Computed values

[GGA-PBEsol] layered Ruddlesden-Popper perovskite Ba4Ti3O10, (001) film at -2% biaxial strain, space group Fmm2, the ideal Ruddlesden-Popper cell's axes a ≤ b, single domain at 0 K and fixed strain (remark: the same calculation in r2SCAN+rVV10 missed its lab check; functionals disagree on whether it's polar; the soft mode is very sensitive to the pseudopotentials; the cell is polar, so this may be a frozen ferroelectric's response): directionally averaged static relative permittivity ε_r = 311, static dielectric constant perpendicular to the film = 60.8, static ε_r (E ∥ a) = 437, static relative permittivity along the b axis = 437, static permittivity parallel to the c axis = 60.8
[LDA] TiO2 (anatase) with mixed substitutional and interstitial B doping (3 in place of Ti and 1 interstitial per 16 f.u.), most stable of the configurations tested, unstressed P1 structure, axes as in ideal anatase with a ≤ b, single-domain constant-strain values at 0 K (remark: the same calculation in r2SCAN+rVV10 missed its lab check): directionally averaged static relative permittivity ε_r = 26.0, static ε_r (E ∥ a) = 31.5, static relative permittivity along the b axis = 26.1, static permittivity parallel to the c axis = 20.4
[GGA-PBEsol] P21/c-phase HfO2 with 12.5% of cation sites La, 6.25% of cation sites Si and 3.12% of O sites vacant to compensate charge, cell and ions relaxed to zero stress, single Hf26La4Si2O62 SQS cell (remark: a more distorted form of the stress-free monoclinic phase is lower): orientationally averaged static dielectric constant, clamped cell = 18.5, lowest principal static dielectric constant at constant strain = 16.5, intermediate principal value of the clamped static dielectric tensor = 18.2, largest principal static dielectric constant at fixed strain = 20.7
[r2SCAN+rVV10] Hf0.5Zr0.5O2:N in the monoclinic P21/c phase, N on 3.12% of the anion sublattice, compensating V_O on 1.56% of sites, epitaxial constraint: polar phase (001), biaxial strain -2%, orientation of lowest energy for this phase, 1 SQS, Hf16Zr16O61N2 (remark: not checked against measurements): orientationally averaged static dielectric constant, clamped cell = 17.6, static ε_zz at fixed strain, z along the film normal, the long axis along z and the twofold axis normal to z = 15.5, mean optical dielectric constant = 4.84, lowest principal static dielectric constant at constant strain = 15.2, intermediate principal value of the clamped static dielectric tensor = 18.6, largest principal static dielectric constant at fixed strain = 19.0
[r²SCAN] monoclinic (P21/c) HfO2 with Mg on 3.12% of the cation sites and Mo on 3.12% of the cation sites, stress-free, one quasi-random Hf30MgMoO64 cell: orientationally averaged static dielectric constant, clamped cell = 18.4, lowest principal static dielectric constant at constant strain = 15.0, intermediate principal value of the clamped static dielectric tensor = 19.2, largest principal static dielectric constant at fixed strain = 21.1
[LDA] perovskite CaTiO3 with 1 K for Ca and 1 Nb for Ti in 8 formula units, one quasi-random cell, stress-free, space group P1, pseudocubic axes a ≤ b ≤ c, single domain at 0 K and fixed strain (remark: the same calculation in r2SCAN+rVV10 missed its lab check; the perovskite cell's tilts and polarity may come from its cation order; the cell is polar, so this may be a frozen ferroelectric's response; r2SCAN+rVV10 overestimates undoped CaTiO3's permittivity): directionally averaged static relative permittivity ε_r = 257, static ε_r (E ∥ a) = 172, static relative permittivity along the b axis = 489, static permittivity parallel to the c axis = 109
[GGA-PBEsol] Hf0.5Zr0.5O2 in the tetragonal P42/nmc structure with Se substituted on 6.25% of the anion sites, cell and ions relaxed to zero stress, single Hf16Zr16O60Se4 SQS cell (remark: the same calculation in r2SCAN+rVV10 missed its lab check; the tetragonal cell is distorted, and is tetragonal only on average; linear only in small fields): orientationally averaged static dielectric constant, clamped cell = 43.0, lowest principal static dielectric constant at constant strain = 22.4, intermediate principal value of the clamped static dielectric tensor = 46.2, largest principal static dielectric constant at fixed strain = 60.5
[r2SCAN+rVV10 with PBEsol's Born charges and ε∞] Ruddlesden-Popper Sr5Ti4O13 with 1 La_Sr + 1 Sc_Ti in a supercell of 2 formula units, lowest-energy configuration located, stress-free, space-group symmetry P1, ideal Ruddlesden-Popper axes with a ≤ b, clamped single domain at 0 K (remark: this method missed its lab check; a very soft mode makes the permittivity uncertain along one axis; functionals disagree over twofold along one direction; the cell is polar, so this may be a frozen ferroelectric's response): directionally averaged static relative permittivity ε_r = 222, static ε_r (E ∥ a) = 471, static relative permittivity along the b axis = 160, static permittivity parallel to the c axis = 36.3
[GGA-PBEsol] tetragonal P42/nmc Hf0.5Zr0.5O2 co-doped with La on 6.25% of cation sites and Cl on 3.12% of anion sites, cell and ions relaxed to zero stress, single Hf15Zr15La2O62Cl2 SQS cell (remark: the same calculation in r2SCAN+rVV10 missed its lab check; the tetragonal cell is distorted, and is tetragonal only on average): orientationally averaged static dielectric constant, clamped cell = 29.5, lowest principal static dielectric constant at constant strain = 23.7, intermediate principal value of the clamped static dielectric tensor = 30.3, largest principal static dielectric constant at fixed strain = 34.4
[r2SCAN+rVV10 with PBEsol's Born charges and ε∞] (110)-oriented CaTiO3/CaZrO3 perovskite superlattice, (1/1) cation-plane superlattice, fully relaxed to zero stress, SG P21/c, pseudocubic setting a ≤ b, single-domain, 0 K, constant strain (remark: this method missed its lab check; r2SCAN+rVV10 overestimates undoped CaTiO3's permittivity): directionally averaged static relative permittivity ε_r = 34.1, zero-frequency relative permittivity along the layer normal = 36.8, static ε_r (E ∥ a) = 37.3, static relative permittivity along the b axis = 38.6, static permittivity parallel to the c axis = 26.3
[LDA] polar orthorhombic (Pca21) Hf0.5Zr0.5O2 with La on 6.25% of the cation sites and Ta on 6.25% of the cation sites, (001) film at +2% biaxial strain, one quasi-random Hf14Zr14La2Ta2O64 cell (remark: not checked against measurements): orientationally averaged static dielectric constant, clamped cell = 27.2, static relative permittivity ε_r along the film normal at constant strain = 27.0, mean optical dielectric constant = 5.37, long-axis (a) static dielectric constant, strain-clamped = 23.0, strain-clamped static dielectric constant ε_bb = 31.7, static dielectric tensor component ε_33 at fixed strain, with 3 along the polar axis c = 27.0
[GGA-PBEsol] perovskite-type BaZrO3 incorporating 1 Al on the Zr sublattice and 1 H in the interstices per 8 formula units, lowest-energy config. found, stress = 0, SG P1, pseudocubic a ≤ b ≤ c, single domain, 0 K, const. strain (remark: the same calculation in r2SCAN+rVV10 missed its lab check; a very soft mode makes the permittivity uncertain along one axis; functionals disagree on whether it's polar; the cell is polar, so this may be a frozen ferroelectric's response): directionally averaged static relative permittivity ε_r = 48.5, static ε_r (E ∥ a) = 45.7, static relative permittivity along the b axis = 47.2, static permittivity parallel to the c axis = 52.6
[LDA] tetragonal P42/nmc Hf0.5Zr0.5O2 co-doped with Y on 6.25% of cation sites and Cl on 3.12% of anion sites, cell and ions relaxed to zero stress, single Hf15Zr15Y2O62Cl2 SQS cell (remark: the same calculation in r2SCAN+rVV10 missed its lab check; the tetragonal cell is distorted, and is tetragonal only on average): orientationally averaged static dielectric constant, clamped cell = 48.3, lowest principal static dielectric constant at constant strain = 21.3, intermediate principal value of the clamped static dielectric tensor = 55.8, largest principal static dielectric constant at fixed strain = 67.9
[GGA-PBEsol] Sr- and Ta-codoped o-ZrO2 (Pca2₁), Sr at 6.25% and Ta at 12.5% of the cation sublattice, cell and ions relaxed to zero stress, single Zr26Ta4Sr2O64 SQS cell: orientationally averaged static dielectric constant, clamped cell = 29.7, long-axis (a) static dielectric constant, strain-clamped = 23.8, strain-clamped static dielectric constant ε_bb = 33.9, static dielectric tensor component ε_33 at fixed strain, with 3 along the polar axis c = 31.4
[GGA-PBEsol] (Sr, Ta) co-doped rutile TiO2 with 1 Sr and 2 Ta on Ti sites in 16 formula units, most stable of the configurations considered, sp. gr. P1, a ≤ b (ideal rutile axes), single domain at 0 K, cell fixed at its stress-free shape and volume (remark: the same calculation in r2SCAN+rVV10 missed its lab check; the rutile cell can't hold a distortion that may lower it; the cell is polar, so this may be a frozen ferroelectric's response; undoped rutile TiO2 comes out much too soft): directionally averaged static relative permittivity ε_r = 153, static ε_r (E ∥ a) = 127, static relative permittivity along the b axis = 134, static permittivity parallel to the c axis = 198
[r²SCAN] La- and W-codoped o-Hf0.5Zr0.5O2 (Pca2₁), La at 6.25% and W at 3.12% of the cation sublattice, cell and ions relaxed to zero stress, single Zr15Hf14La2WO64 SQS cell: orientationally averaged static dielectric constant, clamped cell = 26.7, long-axis (a) static dielectric constant, strain-clamped = 22.3, strain-clamped static dielectric constant ε_bb = 29.8, static dielectric tensor component ε_33 at fixed strain, with 3 along the polar axis c = 28.0